Computed values

Within MACE-MPA-0+D3(BJ) (machine-learned potential), gallium replacing tin (Ga_Sn) in tetragonal barium tetrafluorostannate (1 of 4 replaced) is found to have a substitution energy of 0.83 eV.
Within LAK, bromine replacing sulfur (Br_S) in trigonal S1 Se3 Sn1 Zr1 (P3m1) (1 of 4 replaced) (remark: doubtful: it includes the strain energy of another functional's geometry) is found to have a substitution energy of 0.33 eV.
Bismuth replacing sulfur (Bi_S) (site 1 of 5) in trigonal Nb2 S5 Se3 W2 (P3m1) (1 of 15 replaced) was studied in DFT-r2SCAN (remark: doubtful: it includes the strain energy of another functional's geometry), where its substitution energy equals 2.17 eV.
Within DFT-PBEsol, Sn substituting for Al in La3AlC (Pm-3m) (1 in 8) is found to have a substitution energy of -1.69 eV.
Within DFT-PBEsol, lithium replacing zinc (Li_Zn) in rhombohedral IGZO (R3m) (1 of 4 replaced) is found to have a substitution energy of 0.89 eV.
Within SevenNet-l3i5 (machine-learned potential), phosphorus replacing carbon (P_C) (site 1 of 6) in trigonal C6 Si5 Sn1 (P3m1) (1 of 18 replaced) is found to have a substitution energy of 0.61 eV.
Within TPSS, silicon replacing gallium (Si_Ga) in tetragonal Al1 Ga1 In2 Sb4 (P-4m2) (1 of 4 replaced) (remark: doubtful: it includes the strain energy of another functional's geometry) is found to have a substitution energy of 1.20 eV.
Gallium replacing cobalt (Ga_Co) in rhombohedral Ag1 Al4 Co1 (R-3m) (1 of 4 replaced) was studied in DFT (LDA) (remark: doubtful: it includes the strain energy of another functional's geometry), where its substitution energy equals 0.73 eV.
Within DFT-PBEsol, tin replacing arsenic (Sn_As) (next to 3 Se and 3 Te) in triclinic As3 Sb1 Se3 Te3 (P1) (1 of 9 replaced) (remark: doubtful) is found to have a substitution energy of -0.59 eV.
Within DFT (LDA), Pb substituting for Al in InAlSb2 (R3m) (1 in 7) is found to have a substitution energy of 1.00 eV.
Within SevenNet-0 (machine-learned potential), Ge substituting for Sb (next to 4 Bi, 2 Sb and 6 Yb) in YbBiSb (Amm2) (1 in 12) is found to have a substitution energy of 0.46 eV.
Within SevenNet-l3i5 (machine-learned potential), indium replacing tin (In_Sn) in α-tin monoxide (P4/nmm) (1 of 16 replaced) (remark: doubtful: it includes the strain energy of another functional's geometry) is found to have a substitution energy of 0.22 eV.
Magnesium replacing aluminum (Mg_Al) (site 3 of 3) in rhombohedral Al5 Ga1 N6 (R3) (1 of 20 replaced) was studied in DFT-PBEsol (remark: doubtful: it includes the strain energy of another functional's geometry), where its substitution energy equals 3.42 eV.
Ga substituting for Si in TiGeSi (Fdd2) (1 in 12) was studied in DFT-PBEsol, where its substitution energy equals 0.37 eV.
Zinc replacing indium (Zn_In) in rhombohedral Cu3 In1 O2 (R-3m) (1 of 4 replaced) was studied in DFT-PBEsol, where its substitution energy equals 0.42 eV.
Within DFT-PBEsol, cadmium replacing aluminum (Cd_Al) in tetragonal Al2 Co1 Cu1 (P4/mmm) (1 of 16 replaced) (remark: doubtful: the cells may be in different spin or electronic states, so their differences needn't come from the stated change) is found to have a substitution energy of 1.52 eV.
Within DFT (LDA), S substituting for C in Si3C (R-3m) (1 in 8) (remark: doubtful: the cell, or its vacuum, may be too small for this result) is found to have a substitution energy of -0.81 eV.
Carbon replacing nitrogen (C_N) (site 2 of 6) in trigonal Al1 In1 N2 (P3m1) (1 of 24 replaced) was studied in SevenNet-l3i5+D3(BJ) (machine-learned potential), where its substitution energy equals 3.59 eV.
Within DFT (LDA), fluorine replacing oxygen (F_O) (site 3 of 6) in monoclinic O9 Pb3 Ti2 Zr1 (Cm) (1 of 18 replaced) is found to have a substitution energy of -0.10 eV.
Within DFT-PBEsol, Cu substituting for Ag in alpha′-Ag3In (Pm-3m) (1 in 24) is found to have a substitution energy of 0.33 eV.
Bismuth replacing tellurium (Bi_Te) in trigonal Mn3 Se2 Te1 (P-3m1) (1 of 6 replaced) was studied in DFT-PBEsol, where its substitution energy equals 1.28 eV.
Tellurium replacing sulfur (Te_S) (site 2 of 3) in wurtzite-stannite copper cadmium germanium sulfide (Pmn2_1) (1 of 16 replaced) was studied in DFT-PBE, where its substitution energy equals 0.86 eV.
Al substituting for Cd (site 2 of 4) in Cd4SeTe3 (Pm) (1 in 16) was studied in PBEsol+D3(BJ) (remark: doubtful: it includes the strain energy of another functional's geometry), where its substitution energy equals 0.41 eV.
Lead replacing indium (Pb_In) (site 3 of 3) in trigonal Ga1 In3 S4 (P3m1) (1 of 12 replaced) was studied in revPBE+D3(BJ) (remark: doubtful: it includes the strain energy of another functional's geometry), where its substitution energy equals 1.54 eV.
Arsenic replacing selenium (As_Se) (next to 3 Sb) in rhombohedral Ge1 Sb2 Se4 (R3m) (1 of 16 replaced) was studied in optB88-vdW (remark: doubtful: it includes the strain energy of another functional's geometry), where its substitution energy equals 0.51 eV.
Within DFT-r2SCAN, V substituting for Nb in Nb (Im-3m) (1 in 32) (remark: doubtful) is found to have a substitution energy of 0.21 eV.
Phosphorus replacing silicon (P_Si) (site 3 of 3) in orthorhombic barium disilicide (Pnma) (1 of 16 replaced) was studied in PET-OMat-S+D3(BJ) (machine-learned potential), where its substitution energy equals -0.72 eV.
Within DFT-r2SCAN, W substituting for Zr (site 2 of 2) in HfZr2TiN4 (P2/m) (1 in 8) is found to have a substitution energy of 3.73 eV.
Within DFT (LDA), barium replacing rubidium (Ba_Rb) in tetragonal Ag1 F3 Rb1 (I4/mcm) (1 of 6 replaced) (remark: doubtful: it includes the strain energy of another functional's geometry) is found to have a substitution energy of -4.07 eV.
Within DFT-r2SCAN, In substituting for Cd (next to 3 S and 1 Te) in Cd2MgZnS3Te (Pm) (1 in 8) is found to have a substitution energy of 1.27 eV.
Magnesium replacing copper (Mg_Cu) in hexagonal Ca1 Cu1 P1 (P6_3/mmc) (1 of 8 replaced) was studied in PET-OMat-S (machine-learned potential), where its substitution energy equals 0.72 eV.
Vanadium replacing molybdenum (next to 6 S) in hexagonal Mo1 S1 Se1 (P-6m2) (1 of 8 replaced) was studied in MACE-MPA-0+D3(BJ) (machine-learned potential), where its substitution energy equals 0.18 eV.